DFT results

compound & case & method & result \\
\hline
wurtzite GaN & iron-on-gallium substitution adjacent to a cadmium-on-gallium substitution (FeGa–CdGa), charge 0, spin 2, about C1 symmetry, nucleus: Ga with 4 N at 1.93 to 1.95 Å, 3.23 Å from the atom with the most spin & HSE06 & e²qQ/h for ⁶⁹Ga 11.1 MHz; asymmetry of the EFG tensor 0.62; spin density integrated over the atom's Voronoi cell 0.016 electrons; s contribution to the site's PAW-sphere spin magnetisation 0.005 electrons; site-projected net spin of p character (PAW sphere) 0.013 electrons \\
monoclinic Ga2O3 & chlorine-on-oxygen substitution adjacent to a calcium-on-gallium substitution (ClO–CaGa), charge +1, spin 1/2, on the O site with 3 Ga at a mean 1.91 Å and the Ga site with 6 O at a mean 2.00 Å, about C1 symmetry, nucleus: Ga with 6 O at 1.92 to 2.07 Å, 2.07 Å from the atom with the most spin & r2SCAN on HSE06 geometries & e²qQ/h for ⁶⁹Ga 12.9 MHz; spin density integrated over the atom's Voronoi cell -0.006 electrons \\